{"compound": "hydroxylated (0001) slab of wurtzite ZnO (bridging OH: 5.6 nm⁻²)", "system": "surface Zn atom (bonded to 3 O, and to N of the adsorbate; 1.0 Å below the adsorbate-free surface's top heavy atom) beside intact adsorbed HfCp(NMe2)3, adsorbed at a surface density of 0.92 × 10¹⁴ per cm²", "method": "r²SCAN+rVV10", "remark": "the slab has an unscreened polarization field; partly dissociated, with a bond stretched by over 18%; a bond of the surface opens", "minimum bond distance r_min(Zn–O) [Å]": 1.97, "maximum Zn–O bond length [Å]": 2.08, "r(Zn_surf–N_ads) [Å]": 2.02}